## SrTa2O6 (strontium metatantalate) in Pnma, Br replacing O (site 2 of 4), substituted fraction x = 1/24
MGGAC results
net μ_spin per cell: 0.921 μ_B
max. atomic spin moment m_s: 0.260 μ_B